compound & space group & theory & remark & E − E(P$\bar{3}$m1 ordering) [meV/atom] \\
\hline
WMoTe4 & P-6m2 & rev-vdW-DF2 & - & -0.007 \\
Cu$_{2}$InO$_{4}$Sc & P$\bar{3}$1m & PBE+U & doubtful: it includes the strain energy of another functional's geometry & 16.97 \\
CNTi$_{2}$ & P3m1 & PET-OMat-S (machine-learned potential) & - & -13.70 \\